Crystal; Symmetry; Functional; Remark; Mixing energy relative to Ge₂TeSe₆ and Ge₂TeS₆ in the C2/m structure [meV per atom]
Ge₂TeSe₂S₄; C2/m; DFT-LDA; doubtful: it includes the strain energy of another functional's geometry; 17.59